Simulation summary

| compound | symmetry | case | theory | ionization potential (IP) [eV] |
|---|---|---|---|---|
| AgGa2AsSe2 | I-4m2 | (001) surface | r2SCAN+rVV10 | 4.99 |